Calculations on AuLuSTe (R-3m) with rVV10 yield a lowest optical phonon frequency at Γ (imaginary shown as negative) of 18.83 1/cm.

With r²SCAN, we obtain for ordered Ba2Zn0.5Cd0.5 (Cmmm) (-4.5% biaxial strain in the (001) plane) a lowest optical phonon frequency at Γ (imaginary shown as negative) of 25.39 1/cm.

With TASK, we obtain for AlGa3As2Sb2 (Cmm2) an electron effective mass of 0.15 m_e.

With HSE06, we obtain for CaRhN (P42/mmc) a heat of formation of -0.6 eV/atom.